Calculated properties

MgZnO2(Pmc21):Ga_Zn 6.25%, 1.3×10²¹ cm⁻³, ordered alloy, periodic array of neutral dopants, at the undoped r2SCAN lattice, no spin-orbit coupling by HSE06 on r2SCAN geometries (remark: this method missed its lab check) => E_F relative to the VB edge 4.769 eV, absorption-edge blueshift 0.939 eV, electron optical effective mass 0.473 m0, ħω_p 1.96 eV
InN (P63mc) with Sn on 2.78% of the In sites (8.9×10²⁰ cm⁻³), periodic array of neutral dopants, at the undoped r2SCAN lattice, no spin-orbit coupling by LAK on r2SCAN geometries (remark: the same calculation in HSE06 missed its lab check) => E_F relative to the VB edge 1.824 eV, absorption-edge blueshift 1.632 eV, electron optical effective mass 0.414 m0, ħω_p 1.72 eV